With DFT-r2SCAN, we obtain for monoclinic zirconium ruthenium germanide (Zr2RuGe2) (space group No. 12) a dNN(Ru–Ge) of 2.39 Å and a dNN(Zr–Ge) of 2.77 Å.
Calculations on tetragonal V2Co2Zn intermetallic (space group No. 127) with DFT-r2SCAN yield a dNN(V–Co) of 2.35 Å and a dNN(Co–Zn) of 2.61 Å.
Calculations on orthorhombic copper magnesium vanadium oxide (CuMg30VO32) (space group No. 47) with r2SCAN+U yield a dNN(V–O) of 1.96 Å, a dNN(Mg–O) of 2.01 Å and a dNN(Cu–O) of 2.20 Å.
Calculations on orthorhombic Y6Ru2Al intermetallic (space group No. 71) with DFT-r2SCAN yield a nearest-neighbour Ru–Ru distance of 2.59 Å, a dNN(Y–Ru) of 2.73 Å, a dNN(Ru–Al) of 3.00 Å and a dNN(Y–Al) of 3.12 Å.
With DFT-r2SCAN, we obtain for tetragonal uranium cobalt phosphide (UCoP2) (space group No. 129) a dNN(Co–P) of 2.22 Å, a nearest-neighbour P–P distance of 2.58 Å and a dNN(U–P) of 2.90 Å.
Calculations on tetragonal VPd12Ag3 intermetallic (space group No. 123) with DFT-r2SCAN yield a nearest-neighbour Pd–Pd distance of 2.70 Å, a dNN(V–Pd) of 2.70 Å and a dNN(Pd–Ag) of 2.78 Å.
Calculations on tetragonal CaInGa2 intermetallic (space group No. 123) with DFT-r2SCAN yield a dNN(Ca–Ga) of 3.12 Å and a dNN(In–Ga) of 3.12 Å.
Calculations on cubic palladium selenide (Pd16Se7) (space group No. 217) with DFT-r2SCAN yield a dNN(Pd–Se) of 2.38 Å.
With r2SCAN+U+rVV10, we obtain for orthorhombic potassium thallium vanadium chloride (KTl2VCl5) (space group No. 71) a dNN(V–Cl) of 2.41 Å, a dNN(Tl–Cl) of 3.10 Å and a dNN(K–Cl) of 3.48 Å.
With DFT-r2SCAN, we obtain for MoNiPt6 (space group P4/mmm) a dNN(Mo–Pt) of 2.75 Å, a nearest-neighbour Pt–Pt distance of 2.75 Å and a dNN(Ni–Pt) of 2.76 Å.
With DFT-r2SCAN, we obtain for Ag3OsCl2F6 (space group C2/m) a dNN(Os–F) of 1.89 Å and a dNN(Ag–Cl) of 2.47 Å.
With DFT-r2SCAN, we obtain for La5Zn2Sb (space group I4/mcm) a dNN(La–Zn) of 3.14 Å and a dNN(La–Sb) of 3.28 Å.
Calculations on K3HgNp2O9 (space group P-3m1) with DFT-r2SCAN yield a dNN(Np–O) of 1.96 Å, a dNN(Hg–O) of 2.33 Å and a dNN(K–O) of 2.99 Å.
Calculations on tetragonal Nb2Ni2In intermetallic (space group No. 136) with DFT-r2SCAN yield a nearest-neighbour Ni–Ni distance of 2.46 Å, a dNN(Nb–Ni) of 2.57 Å and a dNN(Ni–In) of 2.74 Å.
With DFT-r2SCAN, we obtain for rhombohedral Sc2Co3Cu intermetallic (space group No. 166) a nearest-neighbour Co–Co distance of 2.41 Å, a dNN(Co–Cu) of 2.51 Å and a dNN(Sc–Co) of 2.83 Å.
Calculations on La2Ni4Al5 (space group Fmmm) with DFT-r2SCAN yield a dNN(Ni–Al) of 2.43 Å and a dNN(La–Ni) of 3.06 Å.
Calculations on Ag7CuF12 (space group R-3) with DFT-r2SCAN yield a dNN(Cu–F) of 1.92 Å and a dNN(Ag–F) of 2.14 Å.
Calculations on orthorhombic barium protactinium oxide (Ba2Pa2O7) (space group No. 74) with DFT-r2SCAN yield a dNN(Pa–O) of 2.10 Å and a dNN(Ba–O) of 2.57 Å.
With r2SCAN+U, we obtain for monoclinic thallium bismuth iron oxide (Tl2BiFeO6) (space group No. 15) a dNN(Fe–O) of 1.99 Å, a dNN(Tl–O) of 2.13 Å and a dNN(Bi–O) of 2.14 Å.
Calculations on monoclinic lanthanum copper silicide (La8CuSi2) (space group No. 12) with DFT-r2SCAN yield a dNN(La–Cu) of 2.93 Å and a dNN(La–Si) of 3.16 Å.
With r2SCAN+rVV10, we obtain for triclinic C20H16N4O16Pr2 (space group No. 2) a dNN(Pr–O) of 2.43 Å.
With r2SCAN+rVV10, we obtain for C8H12Cl4FeN6 (space group P-1) a dNN(N–H) of 1.02 Å, a dNN(C–H) of 1.08 Å, a dNN(C–N) of 1.32 Å, a dNN(Fe–N) of 2.13 Å, a dNN(H–Cl) of 2.16 Å and a dNN(Fe–Cl) of 2.43 Å.
Calculations on rhombohedral Na2O8PbSe2 (space group No. 166) with DFT-r2SCAN yield a dNN(Se–O) of 1.64 Å, a dNN(Na–O) of 2.44 Å and a dNN(Pb–O) of 2.58 Å.
Calculations on triclinic Ba2CuF14MgSb2 (space group No. 2) with DFT-r2SCAN yield a dNN(Cu–F) of 1.85 Å, a dNN(Mg–F) of 1.91 Å, a dNN(Sb–F) of 2.01 Å and a dNN(Ba–F) of 2.49 Å.
With r2SCAN+rVV10, we obtain for monoclinic Cd2K2STe2 (space group No. 12) a dNN(Cd–S) of 2.48 Å, a dNN(Cd–Te) of 2.85 Å and a dNN(K–S) of 3.13 Å.
Calculations on tetragonal Nb2MnPd9 intermetallic (space group No. 123) with DFT-r2SCAN yield a dNN(Nb–Pd) of 2.69 Å, a nearest-neighbour Pd–Pd distance of 2.75 Å and a dNN(Mn–Pd) of 2.78 Å.
With DFT-r2SCAN, we obtain for monoclinic AsSb2Sc4Se (space group No. 10) a dNN(Sc–As) of 2.75 Å, a dNN(Sc–Se) of 2.80 Å and a dNN(Sc–Sb) of 2.88 Å.
With r2SCAN+rVV10, we obtain for triclinic C8H4FN3O3 (space group No. 2) a dNN(H–N) of 1.03 Å, a dNN(C–H) of 1.08 Å, a dNN(C–O) of 1.23 Å, a dNN(O–N) of 1.23 Å, a dNN(C–N) of 1.30 Å and a dNN(C–F) of 1.33 Å.
With r2SCAN+rVV10, we obtain for orthorhombic rubidium sodium lithium iodide (RbNa2LiI4) (space group No. 63) a dNN(Li–I) of 2.69 Å, a dNN(Na–I) of 3.15 Å and a dNN(Rb–I) of 3.63 Å.
Calculations on trigonal lithium strontium thulium chloride (LiSrTmCl6) (space group No. 163) with r2SCAN+rVV10 yield a dNN(Li–Cl) of 2.56 Å, a dNN(Tm–Cl) of 2.59 Å and a dNN(Sr–Cl) of 2.89 Å.
Calculations on monoclinic C2TeY2 (space group No. 15) with DFT-r2SCAN yield a nearest-neighbour C–C distance of 1.32 Å, a dNN(Y–C) of 2.33 Å and a dNN(Y–Te) of 3.13 Å.
Calculations on trigonal Cl7In3Se (space group No. 156) with r2SCAN+rVV10 yield a dNN(In–Cl) of 2.54 Å and a dNN(In–Se) of 2.61 Å.